Calculated properties

Task: estimate the PBEsol result for hcp Cd (P63/mmc).
Answer: bulk modulus B0 58 GPa
Measurements on it find a bulk modulus of 46.7 GPa (298 K, isothermal).